Simulation summary

Within HSE06-D3(BJ), the band of the O-O stretch of OH bonded to Hf and O (one mode per cell) at the reacting site after the step O-HfCl3* + H2O2 → O-HfCl2(OOH)* + HCl (earlier: HfCl4 binds at O-H and loses Cl as HCl) on α-cristobalite SiO2(101) surface with 4.9 single silanol groups per nm² (1.6 nm² cell) (remark: such values missed their lab check in r2SCAN+rVV10; the product may have lower forms) is found to have a vibrational frequency in the harmonic approximation of 951 1/cm.